First-principles data

Q: What does HSE06-D3(BJ)//r2SCAN+rVV10 give for the etch step (*O)3Si(OH) + HF(g) + NH3(g) → (*O)3SiF + H2O(g) + NH3(g) (HF replacing OH, with NH3 as the proton's relay) on a-SiO2 with 4.1 OH/nm² (four-coordinate silicon site, initial bond distances to oxygen 1.59, 1.61, 1.64 and 1.65 Å, 1.45 nm² cell) (remark: not checked against measurements; one patch of a glass that a learned potential made; one site of one small amorphous model; the surface is metastable, as it has a lower form)?
A: The total co-adsorption energy of the two molecules in the initial state, negative for binding is -1.75 eV, the reaction energy ΔE = E(separated products) − E(separated reactants) is -0.29 eV, the reaction energy from the separated reactants to the adsorbed products, before desorption is -1.49 eV and the total desorption energy of both gaseous products is 1.21 eV.